First-principles data

| crystal | space group | case | functional | remark | result |
|---|---|---|---|---|---|
| orthorhombic Ta3N5 | - | scandium-on-tantalum substitution, Wyckoff position 4c, coordinated by 6 N at an average distance of 2.08 Å | r2SCAN | - | Bader charge on Sc for defect charge state q = +3 1.92 e; Bader charge on Sc for defect charge state q = +2 1.90 e; Bader charge on Sc for defect charge state q = -2 1.97 e |
| monoclinic As2Se3 | C2/m, #12 | scandium-on-arsenic substitution, Wyckoff position 4i, 6-fold coordinated by Se, average bond length 2.68 Å | r²SCAN+rVV10 | - | Bader charge on Sc for defect charge state q = 0 1.76 e |
| Al7BN8 | Cm | Sc on Al's site, an ordered alloy, on the 4b site with 4 N neighbours at a mean 1.90 Å | r2SCAN | this charge state isn't settled; may be far off, from a poor partition | Bader charge on Sc for defect charge state q = +3 1.88 e |